Calculated properties

crystal	space group	case	functional	remark	result
bare molybdenum(110)	-	reaction HfCp(NMe2)3 → C11H22HfN3* + H* (by C-H scission; HfCp(NMe2)3 = (cyclopentadienyl)tris(dimethylamido)hafnium), 1.12 nm² supercell, gas pressure 10 Pa	transition-state theory on r2SCAN+rVV10	this method missed its lab check on sticking probabilities; crowded by its periodic images	log10 of net reaction events per site per second at 150 °C, disregarding competing reactions 4.1; log10 of net reaction events per site per second at 250 °C, disregarding competing reactions 4.1; log10 of net reaction events per site per second at 350 °C, disregarding competing reactions 4.0; log10 of net reaction events per site per second at 450 °C, disregarding competing reactions 4.0
δ-Ni2Si(100) slab with one atom of its terminating Ni plane replaced by O	-	cell edges b₀ < a₀ < c₀, O sits off the site in the optimized structure	r2SCAN+rVV10 on rescaled rev-vdW-DF2 geometries	the same calculation in rev-vdW-DF2 missed its lab check on pure metals	E_seg (vs. equivalent site 4.4 Å deep, negative when this site is preferred) -2.25 eV
ferroelectric t-PbTiO3(001) (P4mm) between (001)-oriented platinum plates with no voltage across them	-	13 cation planes thick, ending in TiO2, fcc Pt strained to fit the film, abrupt single-domain model	r2SCAN+rVV10	not checked against measurements; a band edge is near the Fermi level in r2SCAN+rVV10, so carriers may spill into the film	electric field in the film perpendicular to the interfaces (positive in the polarisation direction) -2.2 MV/cm
oxygen vacancy in amorphous In–Ga–Zn–O (In:Ga:Zn = 5:1:3)	-	168-atom cell, configuration 5, Fermi energy at the conduction band edge, ½O2 reference	DFT (r2SCAN)	a learned potential made the glass; not checked against measurements	E_form,min + E_mig (long-range), charge +2 2.79 eV
ionizing collision of an electron with a free SnCl(OH)3 molecule producing Sn(OH)3 + Cl⁺ + 2e	-	-	ωB97M-V//ωB97X-D3(BJ)	not checked against measurements	reaction threshold energy from thermochemistry at 0 K 16.72 eV
near-interface Si vacancy in SiO2/Si(110)	-	depth 1.0 Å in Si (interface 1), 1 O + 3 Si coordination	hybrid DFT (HSE06)	one site in one model; one charge is only metastable; includes a wider rearrangement of the stack; this method missed its lab check	thermodynamic charge-state transition energy (-1/-2) from the top of the silicon valence band 1.53 eV; CTL (-1/-2) depth below the Si CBM -0.41 eV; -1/-2 trap level above the valence band edge of amorphous SiO2 5.07 eV; depth of the (-1/-2) defect level below the conduction band edge of amorphous SiO2 2.40 eV
boron nitride (BN)	F-43m	vacancy–vacancy complex (v_N–v_B), lowest-energy structure taken separately for each charge	hybrid DFT (HSE06)	not checked against measurements	P_min (q = -1, EF at VBM), lowest principal value of the elastic dipole tensor Pij (P > 0 for expansion) -9.6 eV; P2 (principal elastic dipole components ordered P1 ≤ P2 ≤ P3, positive = expansive), q = -1, EF = E_VBM -0.6 eV; most positive principal value of the elastic dipole tensor for charge state -1, Fermi level pinned at the VBM (positive for an expansive defect) 1.9 eV
amorphous SiO2 with 4.1×10¹⁴ OH/cm²	-	reaction O-[C5H13O2Si]* + HfCl4 → O-HfCl3* + [C5H13O2Si]Cl at a full inhibitor layer of trimethoxy(propyl)silane (bound by Si(nPr)(OMe)3 + H* → SiC5H13O2* + CH4O; 2.8 per nm²), less one molecule per cell,, lateral cell area: 1.45 nm²	rev-vdW-DF2//r2SCAN+rVV10	not checked against measurements; one patch of a glass that a learned potential made; the separated products may be too high; the slab has a lower form	ΔEr for non-interacting reactants going to non-interacting products -0.05 eV
HfF4 (100) surface	-	ligand transfer F* + SiHCl(CH3)2 → Cl* + SiHF(CH3)2, which hands Cl to a top Hf atom (originally bonded to 6 F), lateral cell area of 1.52 nm²	HSE06-D3(BJ)//r2SCAN+rVV10	r2SCAN+rVV10 missed its lab check on barriers	barrier height measured from the adsorbed state 0.84 eV; TS energy relative to separated reactants -0.12 eV; activation energy of the reverse reaction, measured from the adsorbed products 0.87 eV; max_(i<j) (Ej − Ei) along the reaction path, including desorption 0.84 eV
the reaction cyclo[CCCHCHCHCH]* → CHCHCHCHCC* on Mo/N-terminated β-Mo2N(001)	-	-	harmonic transition-state theory on optB88-vdW//rev-vdW-DF2	the same calculation in rev-vdW-DF2 missed its lab check on barriers	log10 kf(200 °C) in s⁻¹ -1.2; log10 kf(300 °C) in s⁻¹ 1.4; log10 kf(400 °C) in s⁻¹ 3.2; log₁₀ of the backward rate constant kb (s⁻¹) at 300 °C 4.5
amorphous In-Ga-Zn-O (In:Ga:Zn = 1:3:6)	-	O atom (of those within 4 Å) whose 1s level changes most at an O vacancy (charge +2)	r2SCAN ΔSCF	not checked against measurements; a learned potential made the glass; without the cell's charged background, about 0.2 eV higher per unit of positive charge; some sites aren't minima in HSE06; some sites include a lasting rearrangement of the glass	average O 1s chemical shift from the mean oxygen binding energy in the defect-free film (17 sites) 0.15 eV; minimum ΔEB(O 1s) over 17 sites, referenced to the mean for O in the defect-free film -0.86 eV; O 1s core-level binding energy shift relative to the O average in the defect-free film (maximum over 17 sites) 0.86 eV; O 1s core-level binding energy shift relative to the O average in the defect-free film, averaged over the 3 sites bonded to 2 Ga and 1 Zn 0.23 eV; average O 1s chemical shift for oxygen bonded to 1 In, 1 Ga and 1 Zn (3 sites, relative to the mean oxygen binding energy in the defect-free film) 0.04 eV; average O 1s chemical shift for oxygen bonded to 1 In, 1 Ga and 2 Zn (4 sites, relative to the mean oxygen binding energy in the defect-free film) 0.40 eV
Cl loss from S2Cl2⁺ to give SSCl⁺ in the gas phase	-	parent molecule: disulfur dichloride	ωB97M-V//ωB97X-D3(BJ)	not checked against measurements	energy change on dissociation at 0 K 1.94 eV